DFT-r2SCAN predicts that a neutral missing niobium atom in MgNbGa2 intermetallic (space group P4/mmm) (32-atom host supercell) has an average nearest-neighbor outward relaxation at the defect site of -0.073 Å and a largest displacement magnitude among host-lattice atoms of 0.198 Å.

DFT-PBEsol gives a neutral missing arsenic atom (site 4 of 7) in ordered GaAs0.875Sb0.125 (space group Pm) (32-atom supercell, elemental reference states) an E_form of 2.8 eV.

DFT-PBEsol gives LiGaSeS (space group I212121) a bulk modulus B_0 of 43 GPa.

Measurements on YN (Fm-3m) find a = 4.877 Å (NaCl type, 296 K) and a density of 5.89 g/cm³ (X-ray density). DFT-HSE06 predicts that rock-salt YN (space group Fm-3m) has a cell length a of 4.878 Å, a density of 5.890 g/cm^3, a mean distance to the closest neighbouring atom of 2.439 Å and a mean bond length at the Y site for 6-fold coordination of 2.439 Å.

DFT-HSE06 gives Rb2AgNbS4 (space group Fddd) a calculated minimum direct band gap of 3.218 eV.

r²SCAN+SOC gives a (010)-oriented surface of scandium hafnium nitride Sc5HfN6 (space group C2/m) (t_film = 14.2 Å) a WF of 2.1 eV.

DFT-PBEsol predicts that the (11-20) surface of Nb4V2Mo3 (space group P-3m1) (4.5 Å film) has an electronic density of states near the Fermi level (within about 0.2 eV) of 1.514 states/eV per atom.

BEEF-vdW predicts that a neutral missing copper atom (site 1 of 4) in Cu8In3Sn intermetallic (space group Cm) (36-atom supercell, elemental reference states) (remark: doubtful: it includes the strain energy of another functional's geometry) has an E_form of 0.5 eV.

rev-vdW-DF2 predicts that a sheet of PbClI (space group P3m1) (4 layers) has a cleavage energy of 0.2 J/m^2.

DFT-r2SCAN gives Ti4VAl intermetallic (space group Amm2) an electronic density of states near the Fermi level (within about 0.4 eV) of 1.184 states/eV per atom, a G_H of 42.83 GPa, an isotropic Young's modulus in the Voigt–Reuss–Hill (VRH) scheme of 115.4 GPa, a ν_VRH of 0.347, a v_L (polycrystal) of 6.293 km s⁻¹ and a shear sound speed (polycrystalline) of 3.048 km s⁻¹.

HISS predicts that the (11-20) surface of NiAuAgIn2 (space group P3m1) (6.6 Å film) has a WF of 4.4 eV.

PET-OMAD-S (machine-learned potential) predicts that a neutral gold-on-silver antisite in gold silver telluride Au2AgTe4 (space group C2/c) (28-atom supercell, elemental reference states) has an E_form of -0.2 eV.